- ScMoO3 [R3c]: r2SCAN+U ρ 5.27 g/cm^3, energy above the convex hull of competing phases 28 meV/atom
- hexagonal LiI [P6$_{3}$/mmc]: r2SCAN+rVV10 ρ 3.89 g/cm^3, cohesive energy E$_{c}$ 2.78 eV/atom [measured: LiI (Fm-3m): density 4.061 g/cm³ (single crystal, 298 K), cohesive energy 130 kcal/mol (heat of vaporization)]
- rhombohedral PtCs$_{3}$F [R-3c]: r2SCAN ρ 5.69 g/cm^3, energy above the convex hull of competing phases 40 meV/atom, cohesive energy E$_{c}$ 2.91 eV/atom
- C54-TiSi$_{2}$: r2SCAN ρ 4.12 g/cm^3, energy above the convex hull of competing phases 25 meV/atom, total density of states (TDOS) at E$_{F}$ 0.36 per eV per atom [measured: density 4.15 g/cm³ (orthorhombic, theoretical density)]
- TiCuSi2 [P4/nmm]: r2SCAN ρ 5.12 g/cm^3, energy above the convex hull of competing phases -1 meV/atom, cohesive energy E$_{c}$ 4.91 eV/atom, total density of states (TDOS) at E$_{F}$ 0.47 per eV per atom
- monoclinic CaB$_{2}$O$_{4}$ [C2/c]: r2SCAN ρ 2.72 g/cm^3, energy above the convex hull of competing phases 25 meV/atom, cohesive energy E$_{c}$ 6.60 eV/atom [measured: CaB2O4 (calciborite, Pccn): density 2.88 g/cm³]
- rhombohedral RbGeBr$_{3}$ [R3m]: r2SCAN+rVV10 ρ 3.93 g/cm^3, energy above the convex hull of competing phases 20 meV/atom, cohesive energy E$_{c}$ 3.04 eV/atom
- monoclinic TiAgF$_{6}$ [C2]: r2SCAN+U ρ 3.92 g/cm^3, energy above the convex hull of competing phases 54 meV/atom
- tetragonal LaBr$_{2}$ [I4/mmm]: PBE ρ 4.79 g/cm^3, energy above the convex hull of competing phases 9 meV/atom, cohesive energy E$_{c}$ 4.14 eV/atom, total density of states (TDOS) at E$_{F}$ 0.36 per eV per atom
- orthorhombic NiFeC$_{4}$N$_{4}$ [Cmmm]: r2SCAN ρ 2.18 g/cm^3, energy above the convex hull of competing phases 353 meV/atom, cohesive energy E$_{c}$ 5.58 eV/atom
- monoclinic CoTeO$_{4}$ [P2$_{1}$/c]: r2SCAN+U ρ 6.18 g/cm^3, energy above the convex hull of competing phases -74 meV/atom
- hexagonal TlGdLi [P6$_{3}$/mmc]: PBE ρ 8.26 g/cm^3, energy above the convex hull of competing phases 0 meV/atom, cohesive energy E$_{c}$ 2.73 eV/atom, total density of states (TDOS) at E$_{F}$ 1.02 per eV per atom
- monoclinic V$_{2}$MnO$_{6}$: r2SCAN+U ρ 4.14 g/cm^3, energy above the convex hull of competing phases -17 meV/atom
- rhombohedral TmNaS$_{2}$ [R-3m]: r2SCAN ρ 4.87 g/cm^3, energy above the convex hull of competing phases -175 meV/atom
- orthorhombic Sc$_{2}$MgEuO$_{5}$ [Cmcm]: PBE ρ 5.29 g/cm^3, energy above the convex hull of competing phases 31 meV/atom, cohesive energy E$_{c}$ 6.19 eV/atom, total density of states (TDOS) at E$_{F}$ 0.19 per eV per atom
- CoBeB [Pnma]: r2SCAN ρ 5.88 g/cm^3, cohesive energy E$_{c}$ 5.15 eV/atom, total density of states (TDOS) at E$_{F}$ 0.30 per eV per atom